[DFT (PBEsol)] full-Heusler Co2GaMn(110), 4.0 Å film: work function = 4.68 eV
[r2SCAN meta-GGA] tetragonal zircon BiO4V, P_Bi, 1 in 6: substitution energy = 0.85 eV
[MACE-MPA-0+D3(BJ) (machine-learned potential)] S2SeSr8Te5 in Immm: formation energy = -1.90 eV per atom
[OFR2] Al4GaIr(010) in I41/amd, 10.5 Å film: work function = 4.47 eV
[PET-MAD-S 1.6 (machine-learned potential)] GeTi5(100) in Cmmm, 3.9 Å film: surface energy = 1.84 J/m²
[DFT (PBEsol)] Al3IrPd2Y3 in P31m, Y_Al×, 27-atom cell, from the pure elements: formation energy = 1.16 eV
[HSE06 hybrid DFT] CaMgP4Si2(100) in I-4, 15.8 Å film: calculated smallest direct gap = 1.473 eV
[LDA+U] GeO6Ti2(001) in P42/mnm, 4.4 Å film: electron affinity = 3.47 eV
[HSE06 hybrid DFT] Al2RhRu3Ti2 in Pmm2, V_Rh×, 32-atom cell, from the pure elements (remark: doubtful: it includes the strain energy of another functional's geometry): formation energy = 3.47 eV
[HSE06 hybrid DFT] TiAl3-type Pt3V: density of states within about 0.4 eV of the Fermi level = 0.598 states/eV per atom, spin polarisation near the Fermi level = 40.20 %, largest spin moment on one atom = 1.910 μB; vs lab value: Pt3V (phase not stated): ordered moment 1 μB (for V, 1.7 K, atomically ordered)
[DFT (PBEsol)] Ge2NaO6Sc pyroxene(001), 5.3 Å film: electron affinity = 3.84 eV
[r²SCAN+D3(BJ)] S2Se4Sn2Zr in C2/m, two-dimensional crystal, 1 layer: electron affinity = 5.58 eV
[HSE06+D3(BJ)] Zr2Pt3Se10 in P-3m1, neutral Se-on-Pt antisite (site 2 of 2), 45-atom cell: density of states within about 0.4 eV of the Fermi level = 0.096 states/eV per atom
[HSE03] AsCo2Te2 in P63/mmc, two-dimensional crystal, 1 layer: density of states within about 0.2 eV of the Fermi level = 0.170 states/eV per atom
[r2SCAN meta-GGA] CaCl2HgO2Pb in Cm: volume = 20.9 Å³ per atom
[HISS] Cl5Cs2Ni(100) in I4mm, 7.2 Å film: calculated band gap = 2.26 eV